First-principles data

Compound  Space group  Case  Theory  Remark  Result
titanium disilicide (TiSi$_2$)  Fddd, orthorhombic  0.2 at% Ti above stoichiometry, a = short axis, b = intermediate axis, c = long axis  RPBE + dilute-defect thermodynamics  the same calculation in r2SCAN missed its lab check on diffusion in compounds; a lower path may exist  total effective activation energy along b for diffusion by vacancy pairs (divacancies) at 300 °C, formation plus migration 6.38 eV
AlRe$_2$  I4/mmm, tetragonal  Al excess of 0.2 at.%  r2SCAN + dilute-defect thermodynamics  this method missed its lab check on diffusion in compounds; a lower path may exist  effective activation energy for divacancy-mediated diffusion in the basal plane at 300 °C (formation + migration) 8.12 eV; effective activation energy for Al interstitial-mediated diffusion in the basal plane at 300 °C (formation + migration) 6.78 eV; effective activation energy for Re interstitial-mediated diffusion in the basal plane at 300 °C (formation + migration) 9.58 eV
Ni5Al3  Cmmm  0.2 at.% excess Ni, with the a axis shorter than b  PBEsol + dilute-defect thermodynamics  the same calculation in r2SCAN missed its lab check on diffusion in compounds; a lower path may exist  effective activation energy for divacancy-mediated diffusion along the c axis at 300 °C (formation + migration) 3.55 eV; effective activation energy of Al interstitial diffusion along the c axis at 300 °C (formation + migration) 5.74 eV
cobalt monosilicide (CoSi)  P2$_1$3, cubic  Co excess of 0.2 at.%  r2SCAN + dilute-defect thermodynamics  this method missed its lab check on diffusion in compounds; a lower path may exist  effective activation energy for divacancy-mediated diffusion at 300 °C (formation + migration) 3.77 eV
Al3Ti  I4/mmm  0.2 at.% excess Ti, D022 structure  RPBE + dilute-defect thermodynamics  the same calculation in r2SCAN missed its lab check on diffusion in compounds; a lower path may exist  effective activation energy for divacancy-mediated diffusion along the c axis at 300 °C (formation + migration) 5.79 eV
AlPt  P2$_1$3, cubic  Al excess of 0.2 at.%  r2SCAN + dilute-defect thermodynamics  this method missed its lab check on diffusion in compounds; a lower path may exist  effective activation energy for divacancy-mediated diffusion at 300 °C (formation + migration) 4.11 eV